At the MS1 level, L12 VNi$_3$ shows a formation enthalpy of -0.18 eV/atom.
At the mBEEF level, V$_2$PtSi$_2$ (Immm) (remark: doubtful: it includes the strain energy of another functional's geometry) shows a formation enthalpy of -0.50 eV/atom.
According to rev-vdW-DF2, Pb3PtS7Te (R3m) has a formation enthalpy of -0.24 eV/atom.
At the vdW-DF3-opt2 level, SrLaPd$_2$As$_2$ (P-3m1) shows a formation enthalpy of -1.13 eV/atom.
According to HSE, K2CuAuO4 (Amm2) has a formation enthalpy of -0.84 eV/atom.
At the TM level, Y$_4$AsSbBi$_2$ (P2/m) (remark: doubtful: it includes the strain energy of another functional's geometry) shows a formation enthalpy of -1.17 eV/atom.
At the r²SCAN level, chalcopyrite CuAlSe$_2$ (I-42d) shows a formation enthalpy of -0.75 eV/atom.
At the BLYP level, Zr$_2$In (I4/mmm) shows a formation enthalpy of -0.16 eV/atom.
At the r²SCAN level, Ag2AlBTe4 (I-4) shows a formation enthalpy of -0.14 eV/atom.
According to LAK, CoNiCu2 (I-4m2) (remark: doubtful: it includes the strain energy of another functional's geometry) has a formation enthalpy of 0.14 eV/atom.
Experimentally, Ni3Si (Pm-3m) has a formation enthalpy of -35.5 kcal/mol, or -0.385 eV/atom (298 K). At the RPA@r2SCAN level, β1-Ni$_3$Si shows a formation enthalpy of -0.38 eV/atom.
According to optB88-vdW, Fe$_5$Sn (P-3m1) has a formation enthalpy of 0.06 eV/atom.
According to BEEF-vdW, Ti$_3$NiCu$_8$ (P-3m1) has a formation enthalpy of 0.01 eV/atom.
At the r²SCAN level, BaCaPd$_2$O$_6$ (Amm2) shows a formation enthalpy of -1.56 eV/atom.
According to GGA-PBEsol, TaCu$_5$ (P-62m) has a formation enthalpy of 0.08 eV/atom.
According to RPA@r2SCAN, SnSiO4 (Pnc2) has a formation enthalpy of -2.30 eV/atom.
According to HSE, ZnInAlS$_4$ (I-4) has a formation enthalpy of -0.98 eV/atom.
According to HSE, Pb$_2$SnSSe$_2$ (P-3m1) has a formation enthalpy of -0.51 eV/atom.
According to PET-OMat-S (machine-learned potential), Mn$_3$HgS$_2$Te$_2$ (P3m1) (remark: not the ground state) has a formation enthalpy of -0.23 eV/atom.
According to SOGGA, NbPtGe (P6$_3$mc) has a formation enthalpy of -0.54 eV/atom.
At the r²SCAN level, Yb$_4$AgPt$_3$Sb$_4$ (P-43m) shows a formation enthalpy of -1.02 eV/atom.
According to optPBE-vdW, CaInAlCl$_6$ (P312) has a formation enthalpy of -1.90 eV/atom.
According to PET-OMat-S (machine-learned potential), NbNiRhAl$_3$ (I4/mmm) has a formation enthalpy of -0.66 eV/atom.
According to PET-OMAD-S+D3(BJ) (machine-learned potential), Cs$_2$SnClBr$_5$ (I4mm) has a formation enthalpy of -1.59 eV/atom.
At the WC level, SrMg2Sn2 (I4/mmm) (remark: doubtful: it includes the strain energy of another functional's geometry) shows a formation enthalpy of -0.48 eV/atom.
According to r2SCAN+SOC, CuAl$_3$Sb$_2$Te$_2$ (P-4m2) (remark: doubtful: it includes the strain energy of another functional's geometry) has a formation enthalpy of -0.33 eV/atom.
At the SevenNet-l3i5 (machine-learned potential) level, HfZr$_2$MoN$_4$ (Pmmm) shows a formation enthalpy of -1.34 eV/atom.
At the GGA-PBEsol level, TaCoIrAl (Pmmm) shows a formation enthalpy of -0.45 eV/atom.
According to r2SCAN+rVV10, MgCu5 (P6/mmm) has a formation enthalpy of 0.01 eV/atom.
According to GGA-PBEsol, Pt$_2$ZnGa$_2$ (P-3m1) has a formation enthalpy of -0.57 eV/atom.
According to r2SCAN+D4, BaCd$_3$Se$_4$ (P6$_3$/mmc) (remark: doubtful: it includes the strain energy of another functional's geometry) has a formation enthalpy of -1.02 eV/atom.
According to vdW-DF2, ScKTe$_2$ (P-3m1) has a formation enthalpy of -1.36 eV/atom.